Calculated properties

Mg2Cd2Zn2Te5S (space group C2) was studied in GGA-PBEsol (remark: doubtful), where its ε∞ (isotropic average) equals 7.497 and its long-wavelength index of refraction (isotropic average) equals 2.738.

Within r²SCAN, In3O4I (space group P4/mmm) is found to have a volumetric mass density of 6.634 g/cm3, an average nearest-neighbour interatomic distance of 2.313 Å, an a-axis length of 3.873 Å, a unit cell dimension c of 8.935 Å and an average first-shell bond length around the In site of 2.216 Å.

monoclinic ordered Hf2In0.5Ga0.5 (space group C2/m) (on the lattice of Ti4InGa) was studied in HSE, where its near-Fermi-level density of states (DOS, window half-width ≈ 0.2 eV) equals 0.346 states/eV per atom.

Within GGA-PBEsol, triclinic BaCu2TiTe3Se (space group P1) is found to have an E_f of -0.7 eV per atom.

Within GGA-PBEsol, rhombohedral SrCaZrPbO6 (space group R3) is found to have a me* of 0.60 m_e.

Within GGA-PBEsol, epsilon-dititanium nitride (space group P42/mnm) (+1.5% uniaxial strain along [110]) is found to have a near-Fermi-level density of states (DOS, window half-width ≈ 0.2 eV) of 0.487 states/eV per atom, an E_strained − E_unstrained of 3.235 meV per atom and a tension-positive uniaxial stress of 5.604 GPa.

Within r2SCANh, rhombohedral CaMgSe2 (space group R3m) is found to have a theoretical electronic band gap of 3.2 eV.

orthorhombic WMoRhPt (space group Pmmm) was studied in MACE-MPA-0 (machine-learned potential), where its E_f equals -0.2 eV per atom.